Computed values

Crystal; Symmetry; System; Functional; Result
KAlSn₅; P1; temperature: 900, bands: hse06, carriers: holes, doping: 19; strained cells' levels (r2SCAN, without spin-orbit coupling); DP constant for holes 1.7 eV
β-Ba₂TiO₄; -; temperature: 300; hybrid DFT (HSE06); BTE-predicted c-direction phonon thermal conductivity κph at 300 K in HSE06 0.95 W/m-K